Simulation summary

When a (001)-oriented CoHo6Te2 surface (Amm2) is calculated with r2SCAN meta-GGA, the surface energy σ is 0.83 J m-2. We ran r²SCAN+rVV10 on a (100)-oriented PbSr4As4 surface (P-43n) (remark: perhaps lowered by a distortion) and found that its surface energy σ is 0.68 J m-2. When a (103)-oriented IrVHf surface (Imma) is calculated with r2SCAN meta-GGA, the surface energy σ is 2.82 J m-2. When a (110)-oriented BiAl2Sb surface (I-42d) is calculated with r²SCAN+rVV10, the surface energy σ is 0.67 J m-2. We ran r2SCAN meta-GGA on a (10-1)-oriented SnCd15Mg8S24 surface (P1) and found that its surface energy σ is 0.43 J m-2. When a (130)-oriented Li3KSiO4 surface (I4/m) is calculated with r2SCAN meta-GGA, the surface energy σ is 0.76 J m-2. When the (11-22) surface of Zr5NiSn3 (P63/mcm) (no spin) is calculated with r2SCAN meta-GGA (remark: perhaps lowered by a distortion), the surface energy σ is 1.54 J m-2. We ran r2SCAN meta-GGA on the (10-10) surface of Ir2Sn3 (P63/mmc) and found that its surface energy σ is 1.08 J m-2.